At the RPBE ΔSCF on r2SCAN+rVV10 geometries level, a Si atom (in C8H20N2Si; bonded to 2 N, and to 2 Ru of the surface) of reacted SiH2(NHtBu)2 (split into C8H21N2Si (on Ru) and H (on Ru)) on bare Ru(0001) (coverage 0.63 per nm²) (remark: its lab check passed, but had no case like this; other products may be lower) shows a binding energy of the Si 2p3/2 photoemission line (zero at the Fermi level, calibrated using one measured line) of 100.19 eV. At the HSE06 hybrid DFT level, tetragonal Rh3P2 (P-4m2) (r2SCAN lattice parameters and atomic positions) (remark: the lattice has imaginary phonons at 295 K in one or more functionals) shows a ballistic conductance per unit area across the (001) plane of 0.502 ×10¹⁵ S/m², a ballistic conductance per unit area across the (100) plane of 0.476 ×10¹⁵ S/m², a ballistic conductance per unit area across the (110) plane of 0.448 ×10¹⁵ S/m², a ballistic conductance per unit area across the (101) plane of 0.467 ×10¹⁵ S/m² and a ballistic conductance per unit area across the (111) plane of 0.448 ×10¹⁵ S/m². At the r2SCAN meta-GGA level, an O atom (bonded to 1 In and 2 Zn; 3.27 Å from the defect) at interstitial H (charge -1; as a hydroxyl; nearest metals Zn at 2.4 Å, Zn at 2.4 Å, Zn at 2.5 Å, In at 2.7 Å and Ga at 2.8 Å) in am-InGaZnO4 (remark: such values missed their lab check; a learned potential made the glass; metals trap two of the electrons, and in HSE06 such forms are almost never as stable as charge +1; includes a lasting rearrangement of the glass) shows a ¹⁷O quadrupole coupling C_Q (eQV_zz/h) of 5.20 MHz and an EFG asymmetry parameter η of 0.56. According to HSE06 on r2SCAN geometries, an In atom (bonded to 6 O; 3.34 Å from the defect) at interstitial H (charge -1; as a hydroxyl; nearest metals Ga at 2.4 Å, In at 2.6 Å, In at 2.6 Å, Ga at 2.8 Å and In at 2.9 Å) in amorphous oxide of In and Ga in the atomic ratio 2:1 (remark: such values missed their lab check, which had only other elements; a learned potential made the glass; metals trap two of the electrons, and in HSE06 such forms are almost never as stable as charge +1) has a ¹¹⁵In quadrupolar coupling constant C_Q of 195 MHz. According to ωB97M-V//ωB97X-D3(BJ), gaseous POI2⁺ (cation of: diiodooxophosphorus) has a 2S+1 (ground state) of 1. According to DD-RSH-CAM, Ag on Si's site in alpha-Si3N4 (P31c) (on the 6c site with 4 N neighbours at a mean 1.74 Å) has a minimum Ag–N interatomic distance in charge state -2 of 2.05 Å, a silver displacement from the lattice site in the -2 charge state of 0.19 Å, a minimum Ag–N interatomic distance in charge state -3 of 2.08 Å and a silver displacement from the lattice site in the -3 charge state of 0.67 Å. At the ωB97M-V//r2SCAN+rVV10 level, the reaction Al* + 3 F* + SiCl4(g) → Al vacancy + AlF2Cl(g) + SiFCl3(g) at a top Al atom (originally bonded to 5 F) on amorphous AlF3 (a-AlF3) (in-plane supercell area: 1.39 nm2) (remark: r2SCAN+rVV10 missed its lab check on which materials etch; one site of one small amorphous model) shows a ΔE_rxn per atom removed (overall reaction) of 3.89 eV. At the r2SCAN with semicore states level, an O atom (bonded to 1 In, 2 Ga and 1 Zn at 1.89 to 2.45 Å) in a-InGaZnO (In:Ga:Zn = 4:2:3) (melt-quench model no. 2, without defects) (remark: such values missed their lab check; a learned potential made the glass; the sign means little, as η is near 1) shows a ¹⁷O quadrupole coupling C_Q (eQV_zz/h) of -1.81 MHz. At the HSE06 hybrid DFT level, an interstitial fluorine atom in Si (global-minimum configuration found for each charge state) shows an elastic dipole P at charge -1, Fermi level at the valence band maximum, with Pij = P δij (positive for expansion of the host) of 3.3 eV. According to rev-vdW-DF2, CH3* → CH2* + H* on the Si-terminated Mo3Si(110) surface has a transition-state C–H bond length for the bond being broken of 1.76 Å, a transition-state imaginary-mode wavenumber with immobile slab atoms, sign dropped of 871 1/cm, a net adsorbate charge at the transition state from Bader analysis of -1.00 e and a ZPE correction to Ea,fwd of -0.13 eV. According to rev-vdW-DF2, the decomposition of *N2 to 2 *N over PtSi(011) with Si termination (axis convention b < a < c) (remark: a structure isn't fully relaxed; the surface itself rearranges; a much lower path may exist) has a dTS(N–N) of the breaking bond of 2.33 Å, a transition-state imaginary-mode wavenumber with immobile slab atoms, sign dropped of 331 1/cm, a net adsorbate charge at the transition state from Bader analysis of -2.79 e and a ZPE correction to Ea,fwd of -0.02 eV. According to PBE0-D3(BJ) on r2SCAN+rVV10 geometries, the reaction Si-O + HF → Si-F + H-O of one molecule with one Si-O bond in organosilicate glass (SiCOH) with two methyl groups to three Si (modelled as Si27C18O45H54) (at one 1.63 Å bond picked for a low transition state, with the attacked Si bonded to 3 O and 1 C, and the leaving O to 2 Si at an angle of 134° to the bond) (remark: the glass is a bond-switching model) has a computed gamma-point energy gap of the simulation cell before exposure to the molecule of 7.88 eV, a computed zone-centre energy gap of the cell before the neighbouring molecule reacts of 7.84 eV and a computed product-state energy gap of the cell at the Gamma point of 7.95 eV. According to PBE0-D3(BJ)//ωB97X-D3(BJ), the insertion reaction BCl3 + SiCl2 → BCl2SiCl3 in the gas phase (remark: the same calculation in ωB97M-V missed its lab check on activation energies) has a ΔH‡ (298 K, singlet path, vs. separated reactants) of -9.0 kJ mol⁻¹. According to HSE06 hybrid DFT, polar orthorhombic (space group No. 29, Pca2_1) Hf0.5Zr0.5O2 containing Nb on 12.5% of cation sites and compensating cation-site vacancies on 3.12% of cation sites (stress-free, Zr14Hf13Nb4O64 SQS supercell, one configuration) (remark: not checked against measurements) has a cell parameter a of 5.263 Å, a b-axis lattice constant of 5.021 Å and a c-axis lattice constant of 5.065 Å. According to r2SCAN ΔSCF on r2SCAN+rVV10 geometries, a Cl atom (in Cl3Hf; bonded to Hf) of the adsorbed product of the step HfCl4 → HfCl3* + Cl* on clean (10-10)-oriented GaN surface (at a coverage of 1.01/nm²) (remark: not checked against measurements; the product may have lower forms) has a ΔBE(Cl 2p3/2) vs. Cl bonded to Hf in HfCl4(g) of -1.84 eV, a Cl 2p3/2 BE shift, initial-state part (reference: Cl bonded to Hf in gas-phase HfCl4) of -0.38 eV and a final-state contribution to the Cl 2p3/2 core-level shift relative to Cl bonded to Hf in gas-phase HfCl4 of -1.46 eV. At the r2SCAN molecular dynamics level, the Ge primary knock-on atom (PKA) in cubic SiGe (F-43m) (struck atom coordinated to 4 Si, 144 atoms per cell, 0 K, momentum transfer along [-0.08 -1 -0.75], 33° off the direction to a bonded atom, Ge lying 3.9 Å downrange at a lateral offset of 0.6 Å) shows a maximum PKA displacement at a recoil energy of 46.9 eV of 6.22 Å and a maximum PKA displacement at a recoil energy of 51.4 eV of 6.32 Å.